First-principles data

We ran PET-OMat-S+D3(BJ) (machine-learned potential) on CdZnSe$_{2}$ (R3m) and found that its shear modulus (Hill average) is 19.29 GPa, its Young's modulus (Hill average) is 51.77 GPa, its elastic constant C11 is 82.75 GPa, its elastic constant C12 is 39.38 GPa, its elastic constant C13 is 37.67 GPa and its elastic constant C33 is 98.76 GPa.
We ran PET-OMAD-S (machine-learned potential) on CuZr2Sb3 (P-4m2) and found that its shear modulus (Hill average) is 42.40 GPa, its Young's modulus (Hill average) is 110.5 GPa, its elastic constant C11 is 133.5 GPa, its elastic constant C12 is 70.32 GPa, its elastic constant C13 is 70.13 GPa and its elastic constant C33 is 158.4 GPa.
We ran SevenNet-l3i5 (machine-learned potential) on Na$_{3}$ClBr$_{2}$ (P-3m1) and found that its shear modulus (Hill average) is 11.05 GPa, its Young's modulus (Hill average) is 28.09 GPa, its elastic constant C11 is 34.70 GPa, its elastic constant C12 is 13.08 GPa, its elastic constant C13 is 13.75 GPa and its elastic constant C33 is 33.66 GPa.
When CrFe5Pt (R3m) is calculated with SevenNet-l3i5 (machine-learned potential), the shear modulus (Hill average) is 58.66 GPa, the Young's modulus (Hill average) is 162.9 GPa, the elastic constant C11 is 357.9 GPa, the elastic constant C12 is 239.1 GPa, the elastic constant C13 is 156.9 GPa and the elastic constant C33 is 378.0 GPa.